C49 ZrSi2(010)/hexagonal CdSe(11-20) by r2SCAN+rVV10 (remark: this method failed a lab check: work of separation) -> work of separation 1.58 J/m²
3C-Ag(100)/cubic SrTe(100) by r2SCAN+rVV10 (remark: this method failed a lab check: work of separation) -> work of separation 0.821 J/m²
face-centered cubic Pt(110)/hexagonal Be(10-11), coincidence cell 3 by r2SCAN+rVV10 -> work of separation 4.90 J/m², shortest distance across 2.15 Å, contact potential 0.243 eV
cubic ZrB12(111)/fcc Cu(111), coincidence cell 2 by r2SCAN+rVV10 -> work of separation 4.10 J/m², shortest distance across 2.13 Å, contact potential 0.497 eV
face-centered cubic Au(111)/rhombohedral NaHoS2(0001) by r2SCAN+rVV10 (remark: this method failed a lab check: work of separation) -> work of separation 0.495 J/m²
rhombohedral Ga2O3(01-12)/tetragonal Ba4As2O(001) by r2SCAN+rVV10 -> work of separation 1.13 J/m², shortest distance across 2.51 Å, interface dipole 2.10 eV
AlF3(11−20)/Rh(111) interface by r2SCAN+rVV10 (remark: this method failed a lab check: a work of adhesion's change between two substrates) -> work of separation 0.350 J/m², work of adhesion (at most twice the metal's surface energy) 0.348 J/m², contact angle 150 degrees
AlF3(11−20)/Pt(111) interface by r2SCAN+rVV10 (remark: this method failed a lab check: a work of adhesion's change between two substrates) -> work of separation 0.280 J/m², work of adhesion (at most twice the metal's surface energy) 0.283 J/m², contact angle 150 degrees
cubic HfO2(110)/monoclinic Nb2O5(100) by r2SCAN+rVV10 -> work of separation 2.32 J/m², shortest distance across 1.93 Å, interface dipole -2.61 eV
cubic ZrO2(110)/orthorhombic AlGaN2(100) [wurtzite (11-20)] by r2SCAN+rVV10 -> work of separation 2.08 J/m², shortest distance across 1.76 Å, interface dipole -1.77 eV
P-6m2 LiPd(10-11) on Fd-3m LaRh2(111) by r2SCAN+rVV10 -> work of separation 2.59 J/m², shortest distance across 2.53 Å, contact potential 0.678 eV
P-62m TaN(10-11) on I-43d Bi4Si3O12(100) by r2SCAN+rVV10 (remark: this method failed a lab check: work of separation) -> work of separation 2.09 J/m²
cubic SrTe(100)/cubic BaZrO3(100) by r2SCAN+rVV10 -> work of separation 0.640 J/m², shortest distance across 2.64 Å, interface dipole 0.995 eV
CuAu-I-type MnPt(110)/α-Li3N(10-10) by r2SCAN+rVV10 (remark: this method failed a lab check: work of separation) -> work of separation 2.08 J/m²
hexagonal BeO(10-10)/rhombohedral CrGeTe3(0001) by r2SCAN+rVV10 -> work of separation 0.328 J/m², shortest distance across 3.23 Å, interface dipole -0.00258 eV
P63/mmc WSe2(0001) on Fm-3m HgF2(111) by r2SCAN+rVV10 -> work of separation 0.440 J/m², shortest distance across 2.87 Å, interface dipole -1.37 eV